α-V2C, spin-orbit: if heavy by phonons alone in r2SCAN, at 300 K => phonon-limited resistivity at 300 K 49.83 μΩ cm, mean free path of electrons at 300 K in r2SCAN, with any correction for spin-orbit coupling 4.4 nm
CdZnAs4 in P21/c, (100) surface by r2SCAN+rVV10 => surface energy 0.48 J/m²
CaPtO2 in C2/m by DD-RSH-CAM with spin-orbit coupling => calculated excess of the least direct gap over the band gap by DD-RSH-CAM 0.71 eV
full-Heusler Fe2TiGe, temperature: 300 by hybrid DFT (HSE06) => lattice thermal conductivity in its best direction at 300 K by the Boltzmann equation in HSE06 49.31 W/(m K), mean lattice thermal conductivity with one isotope of each element at 300 K by the Boltzmann equation in HSE06 65.32 W/(m K), share of the heat-carrying phonons' scattering that is by four-phonon collisions at 300 K by the Boltzmann equation in HSE06 7.5 %, free path beyond which half of the heat is carried at 300 K by the Boltzmann equation in HSE06 52.1 nm, lattice thermal conductivity along a at 300 K by the Boltzmann equation in HSE06 49.31 W/(m K), lattice thermal conductivity along b at 300 K by the Boltzmann equation in HSE06 49.31 W/(m K)
MgTe8 in C2, temperature: 600, bands: hse06, carriers: holes, doping: 19 by perturbation theory (r2SCAN) => electronic permittivity, as AMSET was given it 22.8
RhIrSe3 in R32 by r2SCAN+rVV10 => energy of formation -0.41 eV per atom
RuAs4 in P-1 by r2SCAN+rVV10 => shear modulus 81 GPa, Young's modulus 199 GPa
Ta2CuC in P63/mmc by DFT-PBEsol => volume 13.5 Å³ per atom
Tc3O8 in Pmma by DFT (r2SCAN) => bulk modulus 221 GPa
AgRh3As2Se6 in P1 by r2SCAN+rVV10 => density 7.65 g/cm³, energy above competing phases 54 meV/atom, cohesive energy 4.04 eV/atom, states at Fermi level 0.26 per eV per atom
AuS in C2/m, temperature: 600, bands: hse06, carriers: holes, doping: 19 by AMSET without the carriers' screening of phonons (r2SCAN's bands fitted to HSE06's, with spin-orbit coupling) => mobility of holes at 600 K by AMSET 96 cm²/(V s), mobility of holes at 600 K by AMSET along the second-best axis 99 cm²/(V s), share of polar phonons in the pure crystal's scattering of holes at 600 K 56 %, rate at which polar phonons scatter holes in the pure crystal at 600 K 14.9 per ps, mobility with 10¹⁹ holes per cm³ at 600 K by AMSET 52 cm²/(V s), conductivity with 10¹⁹ holes per cm³ at 600 K by AMSET 83 S/cm
Al6Sb4Te3 in Imm2 by r2SCAN+rVV10 => lattice thermal conductivity in its best direction at 300 K by the Boltzmann equation in r2SCAN 13.33 W/(m K)
NaNdF4 in P3 by DFT (r2SCAN) => density 5.13 g/cm³, energy above competing phases -18 meV/atom
RbReN2 in Fd-3m by DFT (r2SCAN) => net moment 0.00 μB per atom
K2Hf3O6(O2) in P21/m by hybrid DFT (HSE06) (remark: without LO-TO splitting) => top optical phonon 973 cm⁻¹
La3SnO in Pm-3m by r2SCAN+rVV10 => net moment 0.00 μB per atom
LiNd2O3 in Pmmn by DFT (r2SCAN) => volume 14.6 Å³ per atom
CdSnP2 chalcopyrite by r2SCAN+rVV10 => lattice thermal conductivity in its best direction at 300 K by the Boltzmann equation in r2SCAN 16.92 W/(m K)
Pm7Mn9O28 in Cm by r2SCAN+U => density 6.42 g/cm³, energy above competing phases 20 meV/atom
Zn3Sn4O7 in Cmc21 by hybrid DFT (HSE06) => calculated least direct gap 2.98 eV, calculated band gap with spin-orbit coupling 2.97 eV, density 5.41 g/cm³, energy above competing phases 46 meV/atom
Nd3Ni2TaO9 in P21/c by r2SCAN+U (remark: 4f moments left out) => lead of parallel spins over the best other order -50 meV per magnetic atom
GeO2 in I4/m, NM calculation by r2SCAN+U => shear modulus 61.6 GPa, Young's modulus 162 GPa [experimental value: GeO2 (amorphous, vitreous): shear modulus 18.1 GPa (298 K), Young's modulus 43.3 GPa (298 K)]
In2Te3 in Cm by r2SCAN+rVV10 => net moment 0.00 μB per atom
ZnGeSe3 in I-42d by r2SCAN+rVV10 => energy of formation -0.49 eV per atom